Calculated properties

We ran PBEsol on HSE06 geometries on a Si dangling bond (backed by two Si and one O) (charge -1; 0.2 Å into the Si from the Si/SiO2 interface at the channel's upper face; nearest its centre are Si at 0.0 Å, O at 1.7 Å and Si at 2.4 Å) in a stack of HfO2/SiO2/Si(001) stack with La doping in the dielectric (remark: atoms' shifts narrowly missed their lab check; one small model of the interface) and found that its defect-induced O 1s core-level binding energy shift (initial-state approximation, single atom at 3.7 Å from the defect centre, higher-valued of 2 groups there) is -0.01 eV, its defect-induced Si 2p BE shift without final-state effects (mean of 2 atoms 3.8 Å from the defect center) is -0.30 eV, its O 1s ΔBE due to the defect (initial state, single atom, r = 3.9 Å from the defect centre) is -0.20 eV, its Si 2p ΔBE due to the defect (initial state, single atom, r = 3.9 Å from the defect centre) is -0.32 eV, its defect-induced Si 2p BE shift without final-state effects (mean of 2 atoms 4.0 Å from the defect center, lower signed value of the 2 site types there) is -0.31 eV and its defect-induced Si 2p core-level binding energy shift (initial-state approximation, single atom at 4.0 Å from the defect centre, higher-valued of 2 groups there) is -0.03 eV. When an N dangling bond (backed by two Si) with S in place of the N (charge 0; 2.1 Å into the amorphous SiO2 from the interface; nearest its centre are S at 0.0 Å, Si at 2.1 Å and Si at 2.1 Å) in a stack of nitrided SiO2 on (001) silicon is calculated with PBEsol on HSE06 geometries (remark: atoms' shifts narrowly missed their lab check; one small model of the interface), the defect-induced O 1s XPS binding energy shift in the initial-state approximation for an atom located 3.1 Å from the center of the defect, ranked 3rd of the 3 types there in descending order of value is -0.11 eV, the change in O 1s binding energy on introducing the defect (initial-state model, single-atom value, 2nd highest among 3 kinds of site 3.1 Å from the defect centre) is 0.12 eV, the initial-state O 1s binding-energy shift caused by the defect (mean over 2 atoms 3.1 Å from the defect's centre, the highest in value of 3 sorts there) is 0.19 eV, the defect-induced initial-state O 1s binding-energy shift for one atom 3.3 Å from the defect center (lower-valued of 2 site types at that distance) is -0.03 eV, the defect-induced O 1s core-level binding energy shift (initial-state approximation, single atom at 3.3 Å from the defect centre, higher-valued of 2 groups there) is 0.03 eV and the Si 2p ΔBE due to the defect (initial state, single atom, r = 3.4 Å from the defect centre) is -0.06 eV. We ran PBEsol on HSE06 geometries on an O vacancy with added F (charge +1; 0.9 Å into the amorphous Al2O3 from the interface; nearest its centre are F at 0.0 Å, Al at 1.8 Å and Al at 1.8 Å) in a stack of amorphous Al2O3 on the (-201) surface of β-Ga2O3 (remark: atoms' shifts narrowly missed their lab check; one small model of the interface; the glass has partly ordered) and found that its defect-induced O 1s core-level binding energy shift (initial-state approximation, single atom at 2.8 Å from the defect centre, higher-valued of 2 groups there) is 0.51 eV, its Al 2p ΔBE due to the defect (initial state, single atom, r = 3.0 Å from the defect centre) is 0.48 eV, its O 1s ΔBE due to the defect (initial state, single atom, r = 3.0 Å from the defect centre) is 0.39 eV, its defect-induced O 1s BE shift without final-state effects (mean of 2 atoms 3.1 Å from the defect center, lower signed value of the 2 site types there) is 0.50 eV, its defect-induced O 1s core-level binding energy shift (initial-state approximation, single atom at 3.1 Å from the defect centre, higher-valued of 2 groups there) is 0.61 eV and its O 1s ΔBE due to the defect (initial state, single atom, r = 3.2 Å from the defect centre) is 0.37 eV. When an O vacancy (charge +2; 5.4 Å into the amorphous SiO2 from the interface at the Si face (0001) of 4H-SiC; nearest its centre are Si at 2.5 Å, O at 2.5 Å and O at 2.6 Å) in a stack of nitrided SiO2 on the (0001) and (000-1) faces of 4H-SiC is calculated with PBEsol on HSE06 geometries (remark: atoms' shifts narrowly missed their lab check; one small model of the interface; atoms move off their sites), the O 1s ΔBE due to the defect (initial state, single atom, r = 3.6 Å from the defect centre) is 1.33 eV, the defect-induced initial-state Si 2p binding-energy shift for one atom 3.7 Å from the defect center (lower-valued of 2 site types at that distance) is 0.96 eV, the defect-induced Si 2p core-level binding energy shift (initial-state approximation, single atom at 3.7 Å from the defect centre, higher-valued of 2 groups there) is 1.56 eV, the O 1s ΔBE due to the defect (initial state, single atom, r = 3.7 Å from the defect centre) is 1.67 eV and the O 1s ΔBE due to the defect (initial state, single atom, r = 4.0 Å from the defect centre) is 0.82 eV. We ran PBEsol on HSE06 geometries on an O vacancy with added 2 H (charge -2; 1.2 Å into the monoclinic HfO2 from the interface; nearest its centre are H at 0.9 Å, H at 1.2 Å and Hf at 1.7 Å) in a stack of monoclinic-phase (001) HfO2 on top of a-SiO2 (remark: atoms' shifts narrowly missed their lab check; one small model of the interface) and found that its defect-induced initial-state O 1s binding-energy shift for one atom 3.6 Å from the defect center (lower-valued of 2 site types at that distance) is -0.82 eV, its defect-induced O 1s core-level binding energy shift (initial-state approximation, single atom at 3.6 Å from the defect centre, higher-valued of 2 groups there) is -0.52 eV, its O 1s ΔBE due to the defect (initial state, single atom, r = 3.7 Å from the defect centre) is -0.50 eV, its Hf 4f ΔBE due to the defect (initial state, single atom, r = 3.8 Å from the defect centre) is -0.62 eV, its Hf 4f ΔBE due to the defect (initial state, single atom, r = 3.9 Å from the defect centre) is -0.43 eV and its defect-induced initial-state O 1s binding-energy shift for one atom 3.9 Å from the defect center (lower-valued of 2 site types at that distance) is -0.78 eV. We ran PBEsol on HSE06+D3(BJ) geometries on an O dangling bond (backed by two Hf) (charge -1; 1.5 Å into the amorphous HfO2 from the interface; nearest its centre are O at 0.0 Å, Hf at 1.9 Å and Hf at 2.0 Å) in a stack of monolayer WSe2 capped with amorphous HfO2 (remark: atoms' shifts narrowly missed their lab check; one small model of the interface) and found that its O 1s ΔBE due to the defect (initial state, single atom, r = 2.9 Å from the defect centre) is -0.26 eV, its O 1s ΔBE due to the defect (initial state, single atom, r = 3.0 Å from the defect centre) is -0.30 eV, its Se 3d ΔBE due to the defect (initial state, single atom, r = 3.1 Å from the defect centre) is -0.33 eV, its Hf 4f ΔBE due to the defect (initial state, single atom, r = 3.5 Å from the defect centre) is -0.23 eV, its defect-induced O 1s BE shift without final-state effects (mean of 2 atoms 3.9 Å from the defect center) is -0.27 eV and its defect-induced initial-state O 1s binding-energy shift for one atom 4.0 Å from the defect center (lower-valued of 2 site types at that distance) is -0.30 eV. We ran PBEsol on HSE06 geometries on an O vacancy (charge +2; 5.2 Å into the amorphous Al2O3 from the interface; nearest its centre are Al at 2.2 Å, Al at 2.2 Å and O at 2.3 Å) in a stack of amorphous Al2O3 film on amorphous InGa3Zn2O8 (remark: atoms' shifts narrowly missed their lab check; one small model of the interface) and found that its O 1s ΔBE due to the defect (initial state, single atom, r = 3.2 Å from the defect centre) is 0.51 eV, its O 1s ΔBE due to the defect (initial state, single atom, r = 3.3 Å from the defect centre) is 0.15 eV, its Al 2p ΔBE due to the defect (initial state, single atom, r = 3.4 Å from the defect centre) is 0.55 eV, its defect-induced initial-state Al 2p binding-energy shift for one atom 3.8 Å from the defect center (lower-valued of 2 site types at that distance) is 0.49 eV and its defect-induced Al 2p core-level binding energy shift (initial-state approximation, single atom at 3.8 Å from the defect centre, higher-valued of 2 groups there) is 0.58 eV. We ran PBEsol on HSE06 geometries on an O vacancy with added N (charge +2; spin moment 1 μB; 2.6 Å into the amorphous InGaZnO4 from the interface; nearest its centre are N at 0.0 Å, O at 1.3 Å and Ga at 1.9 Å) in a stack of amorphous Al2O3 film on amorphous InGaZnO4 (remark: atoms' shifts narrowly missed their lab check; one small model of the interface; includes a wider rearrangement of the stack; atoms move off their sites) and found that its defect-induced O 1s core-level binding energy shift (initial-state approximation, single atom at 2.9 Å from the defect centre, higher-valued of 2 groups there) is 0.45 eV, its O 1s ΔBE due to the defect (initial state, single atom, r = 3.0 Å from the defect centre) is 0.18 eV, its O 1s ΔBE due to the defect (initial state, single atom, r = 3.2 Å from the defect centre) is -0.04 eV, its Zn 2p ΔBE due to the defect (initial state, single atom, r = 3.2 Å from the defect centre) is 0.25 eV, its O 1s ΔBE due to the defect (initial state, single atom, r = 3.3 Å from the defect centre) is 0.39 eV and its defect-induced initial-state O 1s binding-energy shift for one atom 3.5 Å from the defect center (lower-valued of 2 site types at that distance) is 0.25 eV.